Formula	Case	Method	Remark	Quadrupole interaction constant C_Q of the ⁷¹Ga nucleus [MHz]	Asymmetry parameter of the nuclear quadrupole interaction
amorphous InGaZnO4 (cooled at 270 K/ps)	Ga atom (bonded to 4 O; 3.08 Å from the defect) at an O vacancy (charge +2; the missing O was bonded to 2 In and 1 Zn; nearest metals Zn at 2.0 Å, In at 2.0 Å, In at 2.6 Å, Ga at 3.1 Å and Ga at 3.2 Å)	r2SCAN	such values missed their lab check; a learned potential made the glass	17.3	0.55